* orthorhombic SrPbAsI (#25): LDA average volume per atom 42.7 A^3/atom
* tetragonal CaBi<sub>2</sub>Pb intermetallic (#123), -0.5% strain applied along the [100] axis: PBEsol average volume per atom 29.5 A^3/atom
* hexagonal ordered W<sub>0.5</sub>Mo<sub>0.5</sub>Se<sub>2</sub> (#187): GFN1-xTB (tight binding) average volume per atom 19.3 A^3/atom
* tetragonal Ti<sub>2</sub>Ru<sub>3</sub>Al<sub>3</sub> intermetallic (#115), (100)-plane biaxial strain: +0.8%: PBE average volume per atom 14.7 A^3/atom